Calculated properties

gamma-molybdenum monocarbide / DFT (PBEsol) / DOS within ~0.2 eV of E_F: 0.210 states/eV per atom / avg. Fermi velocity v_F: 5.679 10⁵ m/s
SrBaCl4 [#123] / PET-MAD-S 1.6 (machine-learned potential) / C44: 9.40 GPa / Poisson's ratio (Voigt–Reuss–Hill average): 0.331 / aggregate compressional wave velocity V_P: 4.018 km/s / isotropic aggregate V_S: 2.020 km/s / θ_D^el: 215.5 K
Mn3TeO6 [R-3] / DFT (PBEsol) (remark: not the ground state) / net magnetic moment μ: 1.50 μ_B/atom
Ge2SnSiO8 [P1], -1.5% biaxial strain in the (001) plane / DFT (PBEsol) / E_strained − E_unstrained: 1.273 meV per atom / mean in-plane stress (negative in compression): -0.786 GPa
Zn5Mn5B2 [#5] / DFT (PBE) / maximum local spin moment: 3.340 Bohr magnetons
Zr2Ti2Hf3Si5 [C2], at 6 GPa / DFT (PBEsol) / cell volume per atom: 16.5 Å^3/atom
Na2MgZnAs2 [P-4m2] / PET-MAD-S 1.6 (machine-learned potential) / C44: 27.18 GPa
Ni3Si [Pm-3m], at 2.5 GPa / DFT (r2SCAN) / avg. Fermi velocity v_F: 1.736 10⁵ m/s
SnMg2SiN4 [#82] / TPSS / orientationally averaged effective hole mass (harmonic average): 1.066 m_e
Cu3Zn3P4 [P-43m] / PET-OMat-S (machine-learned potential) (remark: without LO-TO splitting) / highest optical phonon frequency at Γ: 327 cm^-1
layered perovskite SRO214 [#139], -2.4% (001) biaxial strain, out-of-plane dimension fixed / DFT (PBE) / DOS within ~0.2 eV of E_F: 0.429 states/eV per atom / mean in-plane stress (negative in compression): -10.09 GPa
CrMoW3N5 [#156], uniaxially strained by -0.5% along [0001] / SevenNet-l3i5 (machine-learned potential) / E_strained − E_unstrained: 0.421 meV per atom / tension-positive uniaxial stress: -2.684 GPa